DFT results

Calculations on Si-site B neighboring C-site S in 4H-SiC (P6₃mc) (4H polytype, charge 0, spin 1/2, on the hexagonal site of C and the hexagonal site of Si, about Cs symmetry, nucleus: Si with 4 C at 1.88 to 1.89 Å, 3.1 Å from the atom with the most spin, mean of 2 alike) with PBEsol on HSE06 geometries (remark: the cell is far too small for this state; sensitive to the k-mesh; rough, as it's sensitive to the k-mesh; the isotropic part lacks core polarization) yield an isotropic HFCC of ²⁹Si of -25.8 MHz and an anisotropic part b of the silicon-29 hyperfine interaction (where A∥ = a + 2b) of -1.34 MHz. With PBEsol on HSE06 geometries, we obtain for a substitutional Au atom neighboring an interstitial vanadium atom in diamond cubic Si (Fd3̄m) (charge -1, spin 3/2, about C3v symmetry, nucleus: Si with 4 Si at 2.34 to 2.36 Å, 5.97 Å from the atom with the most spin, mean of 3 alike) (remark: sensitive to the k-mesh; the isotropic part lacks core polarization) an isotropic HFCC of ²⁹Si of -6.52 MHz and an anisotropic part b of the silicon-29 hyperfine interaction (where A∥ = a + 2b) of -0.54 MHz. Calculations on Si-site Hf neighboring Si-site Mg in beta-Si₃N₄ (charge -1, spin 1/2, about Cs symmetry, nucleus: Si with 4 N at 1.69 to 1.72 Å, 1.69 Å from the atom with the most spin) with r2SCAN on HSE06 geometries (remark: the isotropic part lacks core polarization) yield an isotropic HFCC of ²⁹Si of 27.7 MHz and an anisotropic part b of the silicon-29 hyperfine interaction (where A∥ = a + 2b) of 0.46 MHz. Calculations on Si-site Ag in zincblende SiGe (an ordered alloy, charge 0, spin 1/2, about Cs symmetry, nucleus: Si with 4 Ge at 2.37 to 2.41 Å, 2.37 Å from the atom with the most spin, mean of 2 alike) with DD-PBE0 on HSE06 geometries (remark: not the lowest state that a search found; not HSE06's ground state; may be spin-contaminated; sensitive to the k-mesh; rough, as it's sensitive to the k-mesh; the isotropic part lacks core polarization) yield an isotropic HFCC of ²⁹Si of -6.67 MHz and an anisotropic part b of the silicon-29 hyperfine interaction (where A∥ = a + 2b) of -4.05 MHz.